reduced-density amorphous InGaZnO₄ (ρ = 4.75 g cm⁻³), O atom (bonded to 1 In, 1 Ga and 2 Zn; to 1 Ga and 2 Zn without the defect; 2.93 Å from the defect) at interstitial H (charge -1; as H on metal; nearest metals Ga at 1.5 Å, Ga at 3.6 Å, Ga at 3.6 Å and Zn at 3.9 Å) by HSE06 on r²SCAN geometries (remark: such values missed their lab check; a learned potential made the glass; usually not the lowest form at this charge; the sign means little, as η is near 1) → ¹⁷O quadrupole coupling constant (C_Q) 2.88 MHz